DFT results

Formula	Space group	experimental value	Theory	Formation energy [eV/atom]
Hf2BTe MAX phase	-	-	r²SCAN+rVV10	-0.89
orthorhombic Ca3ReN3	Cmcm	-	DFT (r2SCAN)	-1.00
triclinic Ga4OSe5	P1	-	DFT (r2SCAN)	-0.86
orthorhombic calcium nitride (Ca3N2)	Pbca	Ca3N2 (Ia-3): formation enthalpy -103.2 kcal/mol, or -0.895 eV/atom	DFT (r2SCAN)	-0.93
trigonal In4Ta4MoSe10	P-3m1	-	rev-vdW-DF2	-0.61
monoclinic Pb4Sn2NbAsO13	C2	-	r²SCANh	-1.75
orthorhombic Ti2NiB2	Cmmm	-	DFT (r2SCAN)	-0.81
rhombohedral MgMnO3	R-3	-	r²SCAN+U	-2.39
orthorhombic MgInAsSe	Pmm2	-	hybrid DFT (HSE06)	-0.84
cubic Ta7Fe17Al8	Fm-3m	-	DFT (r2SCAN)	-0.23
hexagonal Sn2WSe2	P63/mmc	-	rev-vdW-DF2	-0.27
rhombohedral ordered CdTe0.5S0.5	R3m	-	DFT (r2SCAN)	-0.64
rhombohedral B9C2N9	R3m	-	DFT (r2SCAN)	-1.13
orthorhombic Zr2NbAl	Cmcm	-	DFT (r2SCAN)	-0.25
cubic CsBa3Ca12Nb16O48	Fm-3	-	DFT (r2SCAN)	-3.03
tetragonal Cd2Ga4SiP4S4	P-4	-	DFT (r2SCAN)	-0.58
trigonal Ti2Al2C	P-3m1	-	r²SCAN+D4	-0.61
monoclinic arsenic tritelluride (As2Te3)	C2/m	formation enthalpy -38 kJ/mol	HSE06+D3	-0.01
Ca7ZrIrZn	P4/nmm	-	DFT (r2SCAN)	-0.17
tetragonal HgIn2SnP4	I-42m	-	hybrid DFT (HSE06)	-0.18
orthorhombic GeSbTe	Pnna	-	HSE06+D3	0.02
tetragonal Sc4Nb5C4N5	I4mm	-	DFT (r2SCAN)	-1.39
O1-NiO2	P-3m1	-	r²SCAN+U	-0.69
monoclinic lithium beryllium silicate (Li2BeSiO4)	P21/c	-	DFT (r2SCAN)	-2.81
monoclinic CuInSn2S4	P21	-	r²SCAN+rVV10	-0.50
Pb2ZnCoGe2O8	P3	-	r²SCAN+U	-1.65
tetragonal Hf5AlSi2	I4/mcm	-	DFT (r2SCAN)	-0.60
Li2InO	P-3m1	-	DFT (r2SCAN)	-1.44
tetragonal Pb3BiTe2	I4/mmm	-	r²SCAN+rVV10	-0.28
orthorhombic Pd5Cu2In2	Cmcm	-	DFT (r2SCAN)	-0.41
NiSeS	I4/m	-	r²SCAN+rVV10	-0.24
monoclinic CsZn2AlTe4	P2/c	-	HSEsol	-0.73